DFT results

Calculations on Cs₂MgSi₄ (space group F-43m) with HSE yield a computed band gap Eg of 2.25 eV.
With HSE, we obtain for RbNaTe (space group P4/nmm) a computed smallest direct band-gap energy Eg,dir of 2.77 eV.